{"formula": "C1 Si1", "sg": "P2_1", "xc": "GGA-PBEsol", "C-site bond length averaged over the 4 nearest neighbours [Å]": 1.853}